DFT results

Task: estimate the PET-MAD-S 1.6 (machine-learned potential) result for Zr2MoRh (Fm-3m).
Answer: polycrystalline longitudinal sound velocity 5.037 km/s, transverse sound velocity v_t of the polycrystalline aggregate 2.579 km/s and elastic Debye temperature θ_D 327.7 K

Q: What does DFT-PBEsol give for V6Pd3Ni2Ag (C2/m)?
A: The polycrystalline longitudinal sound velocity is 6.099 km/s, the transverse sound velocity v_t of the polycrystalline aggregate is 3.188 km/s and the elastic Debye temperature θ_D is 450.6 K.

Task: estimate the PET-OMat-S (machine-learned potential) result for BaPdIn (P2_13).
Answer: polycrystalline longitudinal sound velocity 2.769 km/s, transverse sound velocity v_t of the polycrystalline aggregate 1.225 km/s and elastic Debye temperature θ_D 129.4 K

Task: estimate the DFT-PBEsol result for TaV2Ir3Rh3Co3 (P-1).
Answer: polycrystalline longitudinal sound velocity 6.132 km/s, transverse sound velocity v_t of the polycrystalline aggregate 3.532 km/s and elastic Debye temperature θ_D 498.1 K

Q: What does MACE-MPA-0 (machine-learned potential) give for In3GaAl2AsSb5 (P1)?
A: The polycrystalline longitudinal sound velocity is 3.849 km/s, the transverse sound velocity v_t of the polycrystalline aggregate is 2.055 km/s and the elastic Debye temperature θ_D is 216.2 K.

Q: What does DFT-PBEsol give for Hf4Zr2GaSb2 (Amm2)?
A: The polycrystalline longitudinal sound velocity is 4.494 km/s, the transverse sound velocity v_t of the polycrystalline aggregate is 2.487 km/s and the elastic Debye temperature θ_D is 299.9 K.

Q: What does PET-OMat-S (machine-learned potential) give for GaAl3SbPAs2 (Amm2)?
A: The polycrystalline longitudinal sound velocity is 5.361 km/s, the transverse sound velocity v_t of the polycrystalline aggregate is 3.068 km/s and the elastic Debye temperature θ_D is 350.1 K.

Task: estimate the DFT-PBEsol result for Yb2Ni4As3P (Amm2) (remark: doubtful: it relaxed to a cell whose proportions differ from the given one's by over 8%).
Answer: polycrystalline longitudinal sound velocity 4.543 km/s, transverse sound velocity v_t of the polycrystalline aggregate 2.395 km/s and elastic Debye temperature θ_D 323.3 K

Task: estimate the DFT-PBEsol result for Ca2RhF8 (C2/m).
Answer: polycrystalline longitudinal sound velocity 5.197 km/s, transverse sound velocity v_t of the polycrystalline aggregate 2.598 km/s and elastic Debye temperature θ_D 365.9 K

Q: What does PET-OMat-S (machine-learned potential) give for RhGaSb (F-43m)?
A: The polycrystalline longitudinal sound velocity is 4.127 km/s, the transverse sound velocity v_t of the polycrystalline aggregate is 1.836 km/s and the elastic Debye temperature θ_D is 228.3 K.

Q: What does PET-OMAD-S (machine-learned potential) give for SrCaSn (F-43m)?
A: The polycrystalline longitudinal sound velocity is 3.388 km/s, the transverse sound velocity v_t of the polycrystalline aggregate is 1.692 km/s and the elastic Debye temperature θ_D is 168.3 K.

Q: What does DFT-PBEsol give for HfNb2Ir9 (P-3m1)?
A: The polycrystalline longitudinal sound velocity is 5.565 km/s, the transverse sound velocity v_t of the polycrystalline aggregate is 3.239 km/s and the elastic Debye temperature θ_D is 436.0 K.